Computed values

With DFT (r2SCAN), we obtain for rhombohedral Ag4Sb3S8 (R-3m) an optical dielectric constant (real part, 633 nm) of 9.6 and an imaginary part of the dielectric function at 633 nm of 3.9.

Calculations on cubic PrH2 (Fm-3m) with DFT (r2SCAN) (remark: metallic, and in good metals electrons carry most of the heat) yield a κ_e (Wiedemann–Franz, 300 K) of 33 W m-1 K-1, a K/G of 1.67, a compressional wave velocity of 4.83 km/s, a S-wave velocity V_S of 2.78 km/s, a mean sound velocity v_m of 3.09 km/s, a Debye temperature of 379 K and a minimum lattice thermal conductivity κ_min of 0.98 W m-1 K-1.

Calculations on tetragonal SnAl4Ni15 (P4/mmm) with DFT (r2SCAN) yield a Ni 3d contribution to N(E_F) in states per eV per Ni atom of 0.61, an Al 3p contribution to N(E_F) in states per eV per Al atom of 0.13, a Sn 5s contribution to N(E_F) in states per eV per Sn atom of 0.064 and a Sn 5p contribution to N(E_F) in states per eV per Sn atom of 0.16.

Calculations on orthorhombic CoNi2S4 (Imma) with DFT (r2SCAN) yield a ΔH_f of -0.5 eV/atom.

Calculations on triclinic NpMnAc2O8 (P-1) with DFT (r2SCAN) yield a ΔH_f of -3.0 eV/atom.

Calculations on monoclinic ScGeF7 (P2_1/m) with hybrid DFT (HSE06) yield a computed minimum vertical gap between the valence and conduction bands of 8.00 eV and a computed band gap in the presence of spin-orbit coupling of 7.90 eV.

Calculations on KAg2MnCl8 (P-1) with r2SCAN+U+rVV10 yield a V_zz(K) of 1.86 ×10²¹ V/m², a η_Q(K) of 0.86, a modulus of the potassium nuclear quadrupole coupling e²Qq/h of 2.71 MHz, a max. NQR freq. (K) of 1.51 MHz, a V_zz(Ag) of 1.36 ×10²¹ V/m² and a η_Q(Ag) of 0.77.

Calculations on rhombohedral BaSiB2O6 (R-3) with DFT (r2SCAN) yield a hull distance of 102 meV per atom, an E_coh per atom of 6.49 eV/atom and a ρ_calc of 4.26 g/cm³.

With DFT (r2SCAN), we obtain for orthorhombic Ir2Ru3Nb3 (Pmmm) a bulk modulus B_0 of 276 GPa.

With r2SCAN+rVV10, we obtain for rhombohedral YLaPTe (R3m) a V_zz(La) of -0.66 ×10²¹ V/m², a η_Q(La) of 0.00, a modulus of the lanthanum nuclear quadrupole coupling e²Qq/h of 3.29 MHz, a max. NQR freq. (La) of 0.706 MHz, a V_zz(Y) of -1.80 ×10²¹ V/m² and a η_Q(Y) of 0.00.

Calculations on monoclinic Tl2Cs3Te4 (C2/c) with r2SCAN+rVV10 yield a plasma frequency of 1.37 eV, a Fermi velocity v_F (rms) of 3.24 ×10⁵ m/s, a ρ·λ of 87.0 ×10⁻¹⁶ Ω m², a smallest principal plasma frequency of 0.15 eV, a ħω_p (max) of 2.32 eV and a product of resistivity and electron mean free path along the most favourable axis of 30.4 ×10⁻¹⁶ Ω m².

With DFT (r2SCAN), we obtain for hexagonal CrAgSe2 (P6_3/mmc) a m_h* (ab plane) of 0.84 m_e and a hole mass parallel to the c-axis of 1.3 m_e.